Calculated properties

compound & space group & case & functional & ħω_min of the three N normal modes (frozen host) [meV] & N LVM energy (middle of 3 modes, fixed host) [meV] & vibrational quantum hν of N in a rigid host (stiffest of three modes) [meV] \\
\hline
Au & Fm-3m & N trapped at a vacancy, N next to 3 Au & r2SCAN meta-GGA & 43 & 50 & 50 \\